Simulation summary

SiH2(NEt2)2 adsorbed on bare Ti(0001), coverage 0.64 per nm², reacted: split into SiC8H20N2 (on Ti) and 2 × H (on Ti), 1 Si-H and 1 C-H bonds opened / rev-vdW-DF2 / shortest adsorbate–surface N–Ti distance 2.18 angstrom